First-principles data

[vdW-DF3-opt2] barium indium telluride BaIn₂Te₄ [P4/nbm], (1 0 1)-oriented surface, slab thickness = 8.1 Å (remark: doubtful: it includes the strain energy of another functional's geometry): surface energy per unit area = 0.50 J m-2
[r²SCAN] iridium silicide IrSi [P2₁/c], (0 1 0)-oriented surface, slab thickness = 11.4 Å: surface energy per unit area = 2.22 J m-2
[HSE] D024 TiPt3 [P63/mmc], (0001) surface, 11.2 Å film (remark: doubtful: it includes the strain energy of another functional's geometry): surface energy per unit area = 2.08 J m-2
[EAM (force field)] Ag₉Cu intermetallic [P4/mmm], (1 0 1)-oriented surface, slab thickness = 11.3 Å: surface energy per unit area = 1.04 J m-2
[WC] TaRh2Zn [I4/mmm], (100) surface, 4.1 Å film (remark: doubtful: it includes the strain energy of another functional's geometry): surface energy per unit area = 2.61 J m-2
[HSE] radium silver tin selenide RaAg₂SnSe₄ [I222], (1 0 0)-oriented surface, slab thickness = 10.5 Å (remark: doubtful: the cells may differ in a second way, such as a distortion that only some of them made, so their differences needn't come from the stated change): surface energy per unit area = 0.31 J m-2
[PET-MAD-S 1.6 (machine-learned potential)] TaRuCu₂ intermetallic [I4/mmm], (1 0 0)-oriented surface, slab thickness = 9.1 Å: surface energy per unit area = 2.59 J m-2
[GGA-PBEsol] niobium selenide Nb₅Se₄ [I4/m], (0 0 1)-oriented surface, slab thickness = 6.8 Å: surface energy per unit area = 1.51 J m-2